Computed values

Calculations on a neutral Ge vacancy (4-fold site) in Ba2AuIn4Ge3 [P-4m2] (30-atom cell, from the pure elements) with DFT (r2SCAN) yield a formation energy of -0.08 eV.

With r2SCAN+D3(BJ)-ATM, we obtain for a neutral Al_{As} center in Al4PAs2Sb [Amm2] (32-atom cell, chemical potentials of the pure elements) (remark: doubtful: it includes the strain energy of another functional's geometry) a formation energy of 3.54 eV.

Calculations on a neutral La interstitial in La2H2Cl3I [P3m1] (32-atom cell, from the pure elements) with rVV10 (remark: doubtful: the cells may differ in a second way, such as a distortion that only some of them made, so their differences needn't come from the stated change) yield a formation energy of 1.41 eV.

With r2SCAN-L, we obtain for a neutral Ga_{Ti} center (14-fold site) in Ti6Ga2N [P4/mmm] (36-atom cell, chemical potentials of the pure elements) (remark: doubtful: it includes the strain energy of another functional's geometry) a formation energy of 2.45 eV.

Calculations on a neutral V_{O} center (site 2 of 2) in ScInO3 [R3] (40-atom cell, chemical potentials of the pure elements) with DFT (r2SCAN) yield a formation energy of 4.25 eV.

With DFT-PBEsol, we obtain for a neutral Li_{i} center in MgZn7O8 [C2] (32-atom cell, chemical potentials of the pure elements) a formation energy of -0.46 eV.

Calculations on a neutral V_{Si} center (site 11 of 15) in SnSi15 [P3m1] (64-atom cell, Sn-rich growth conditions) with DFT-PBEsol (remark: doubtful: the cells may differ in a second way, such as a distortion that only some of them made, so their differences needn't come from the stated change) yield a formation energy of 2.70 eV.

Calculations on a neutral V_{Ga} center in GaAlNP [P3m1] (36-atom cell, chemical potentials of the pure elements) with PET-OMAD-S (machine-learned potential) yield a formation energy of 3.12 eV.

With DFT (LDA), we obtain for a neutral Ni-on-Zr antisite in ZrNiInSe3 [Cmcm] (36-atom cell, from the pure elements) (remark: doubtful: it includes the strain energy of another functional's geometry) a formation energy of 4.56 eV.

Calculations on a neutral Fe_{Cu} center in FePt9Cu2 [P4/mmm] (48-atom cell, chemical potentials of the pure elements) with DFT (r2SCAN) (remark: not the ground state) yield a formation energy of -0.78 eV.

Calculations on a neutral C_{B} center in YRhBC [P4/nmm] (32-atom cell, chemical potentials of the pure elements) with DFT-PBEsol yield a formation energy of 0.77 eV.

Calculations on a neutral V_{Pd} center (4-fold site) in ScPd7P2 [I4/mmm] (30-atom cell, chemical potentials of the pure elements) with MACE-MPA-0 (machine-learned potential) yield a formation energy of 1.00 eV.

Calculations on a neutral S vacancy (site 2 of 4) in Mg3Zn3S4Se2 [Cm] (36-atom cell, from the pure elements) with DFT (r2SCAN) yield a formation energy of 4.52 eV.

Calculations on a neutral V_{C} center (site 2 of 5) in TaMo2Si2C5 [P3m1] (40-atom cell, chemical potentials of the pure elements) with PET-OMat-S (machine-learned potential) yield a formation energy of 0.51 eV.

Calculations on a neutral V_{O} center (site 3 of 6) in Cd3InAlO6 [R3m] (33-atom cell, chemical potentials of the pure elements) with r2SCAN+rVV10 yield a formation energy of 2.72 eV.

Calculations on a neutral Sn_{In} center in Sr3PtIn3Sn2 [P31m] (27-atom cell, chemical potentials of the pure elements) with r2SCAN-L (remark: doubtful: it includes the strain energy of another functional's geometry) yield a formation energy of 0.08 eV.